Simulation summary

[r2SCAN meta-GGA] CoNi2Si3 (P21/m): atomic volume = 11 Å³ per atom
[r2SCAN meta-GGA] Zr₅CdPb₃ (P6₃/mcm): N(E) within ~0.4 eV of EF = 0.726 states/eV per atom
[AM05] HfNbTi₂O₈ (Cmmm), (010) surface, 10.0 Å thin film: N(E) within ~0.2 eV of EF = 0.432 states/eV per atom, spin polarization P close to the Fermi level = 42.60 %, maximum atom-resolved spin moment = 0.616 Bohr magnetons
[HISS+SOC] Zr₄NS, (110)-cut slab, t_film ≈ 8 Å, surface ∥ parent {100}_tet: computed bandgap = 0.0 eV
[HSE06 hybrid DFT] antiferrodistortive SrTiO₃, Ti-site W, site fraction 1/8 (remark: doubtful: it includes the strain energy of another functional's geometry): substitutional energy = 4.8 eV
[r2SCAN meta-GGA] cubic perovskite SrFeO₃ (Pm3̄m), Fe-site Al, site fraction 1/8 (remark: doubtful): substitutional energy = -3.3 eV
[DFT-LDA] CaZn₄Si₃ (P4/mmm): N(E) within ~0.4 eV of EF = 0.200 states/eV per atom
[HSE06+D3(BJ)] 1T-TaS₂, Ta-site Ge, site fraction 1/9: substitutional energy = 2.5 eV
[PET-MAD-S 1.6 (machine-learned potential)] Ga₄AlIn₃As₆Sb₂ (Cm): atomic volume = 26 Å³ per atom
[PET-MAD-S 1.6 (machine-learned potential)] Al₄Hf₂ZrC₆ (R3m), C-site B (site 2 of 6), site fraction 1/24: substitutional energy = 2.5 eV
[DFT-LDA] ScCuGa (Pnma) (remark: doubtful: it includes the strain energy of another functional's geometry): E_form = -0.5 eV atom⁻¹
[r2SCAN+rVV10] Sc6GeSe2S3 (C2/m), Hf substituting for Sc (site 2 of 2), 1 in 18: N(E) within ~0.4 eV of EF = 0.436 states/eV per atom